Calculations on a C_{N} center (next to 1 Hf and 5 Ti) in hafnium titanium nitride (HfTi5N4) in P-1 (1 of 12 replaced) with PBEsol yield a substitutional energy of 1.87 eV.
With HSE06, we obtain for Zr substituting for Al in Pt3Al in P4/mbm (1 in 8) a substitutional energy of -1.25 eV.
Calculations on a Sb_{Ti} center in barium zirconium titanium oxide (Ba2ZrTiO6) in Fm-3m (1 of 4 replaced) with PBEsol yield a substitutional energy of 6.08 eV.
Calculations on Y substituting for Sr (site 3 of 3) in Sr3Sc4O9 in R3 (1 in 6) with r2SCAN+D3(BJ)-ATM yield a substitutional energy of 0.26 eV.
Calculations on a Fe_{In} center (4-fold site) in indium sulfide (In3S4) in I41/amd (1 of 12 replaced) with MACE-MPA-0 (machine-learned potential) yield a substitutional energy of 0.08 eV.
With MACE-MPA-0 (machine-learned potential), we obtain for an As_{Te} center (site 2 of 2) in barium strontium telluride (BaSrTe2) in R3m (1 of 14 replaced) a substitutional energy of 1.85 eV.
With r2SCAN, we obtain for Te substituting for S in Pb3SSe2 in C2/c (1 in 6) a substitutional energy of 0.53 eV.
Calculations on a Ga_{Zn} center in Sc-Zn-Al compound Sc3ZnAl2 in P4/mmm (1 of 4 replaced) with HSE06 (remark: doubtful) yield a substitutional energy of -0.50 eV.